Computed values

crystal, symmetry, system, functional, remark, result, experiment
Mo1 Se1 Te1, "P-6m2, No. 187", "neutral Se_Mo (next to 6 Se), 24-atom cell, from the pure elements", PET-OMAD-S+D3(BJ) (machine-learned potential), -, formation energy 4.05 eV, -
C2Si, P3m1, "(11-20) surface, 8.8 Å film", DFT-r2SCAN, -, surface energy 2.32 J/m2, -
Cu1 Hf2 Sb3, "P-4m2, No. 115", "neutral V_Hf, 24-atom cell", DFT-PBE, -, mean outward shift of the defect site's first shell of neighbours -0.018 Å; largest shift of a host atom 0.233 Å, -
As1 Ga2 P1, "C2/m, No. 12", "(110) surface plane, 7.6 Å film", PET-OMat-S (machine-learned potential), -, surface energy 0.70 J/m2, -
ThCr2Si2-type BaRh2As2, -, "(101) surface plane, 11.5 Å film", PET-OMAD-S (machine-learned potential), -, surface energy 0.93 J/m2, -
Cd1 Mg6 O8 Zn1, "P4/mmm, No. 123", -, HSE06@PBE, -, computed widest gap near the Fermi level 2.888 eV; computed gap between filled and empty levels 2.888 eV, -
C49 TiSi2, -, "(001) surface plane, 5.4 Å film", DFT (LDA), -, density of states within about 0.2 eV of the Fermi level 0.511 states/eV per atom, -
Cd2 Se1 Te1, "P3m1, No. 156", "(11-20) surface plane, 4.4 Å film", HSE06@PBE, -, computed smallest direct gap 2.933 eV, -
Au2 Ge1 K2 Se4, "Fddd, No. 70", "(010) surface plane, 7.0 Å film", DFT-r2SCAN, doubtful: it includes the strain energy of another functional's geometry, surface energy 0.19 J/m2, -
Ge1 O4 Sn1, "Cmmm, No. 65", -, HSE06@PBE, -, computed widest gap near the Fermi level 2.808 eV; computed gap between filled and empty levels 2.808 eV, -
ZnSnN2, R3m, -, DFT-PBE, -, lattice constant a 3.425 Å; lattice constant c 16.62 Å, -
Au2 O3, "Fdd2, No. 43", "(010) surface plane, 6.4 Å film", DFT-PBE, -, ionization energy 6.34 eV, -
MgAgSb, F-43m, "(110) surface, 9.2 Å film", DFT-PBEsol, -, work function 4.05 eV, -
W2Mo, Cmme, "(110) surface, 3.8 Å film", DFT (LDA), -, work function 4.49 eV, -
Ga1 N1, -, "film with its surfaces parallel to the (110) planes, about 11 Å thick, with B for the outermost Ga", PBE0@PBE, -, electron affinity 4.15 eV, -
Co1 Pt1 Si4, "R-3m, No. 166", "(11-20) surface plane, 7.8 Å film", DFT-PBE, -, surface energy 1.34 J/m2, -
Al2Te3, R3, "neutral Te vacancy (site 1 of 4), 30-atom cell, Al-rich", r²SCAN+D3(BJ), -, formation energy 0.87 eV, -
rock-salt HfC, "Fm-3m, No. 225", -, DFT-PBE, doubtful: it includes the strain energy of another functional's geometry, formation energy -0.96 eV/atom, formation enthalpy = -219 kJ/mol (NaCl type)
MgCdCr4Se8, F-43m, -, LAK, -, volume 23.3 Å³/atom, -
S1 Te4 Zn5, "R3m, No. 160", "Sb_Zn (site 2 of 5), 1 in 20", DFT-PBEsol, -, substitution energy 1.92 eV, -
Al1 In1 N2, "P3m1, No. 156", "(11-20) surface plane, 8.3 Å film", DFT-r2SCAN, -, electron affinity 4.16 eV, -
rock-salt RbCl, "Fm-3m, No. 225", "(001) surface plane, 16.3 Å film", PBE+D3(BJ), doubtful: it includes the strain energy of another functional's geometry, surface energy 0.20 J/m2, -
ZrSiO4, I41/amd, "(110) surface, 9.4 Å film", MACE-MPA-0 (machine-learned potential), -, surface energy 1.11 J/m2, -
Hf1 N2 Ti1, "P4/mmm, No. 123", -, DFT-PBE, -, density of states within about 0.2 eV of the Fermi level 0.411 states/eV per atom; mean Fermi velocity 7.349 10⁵ m/s, -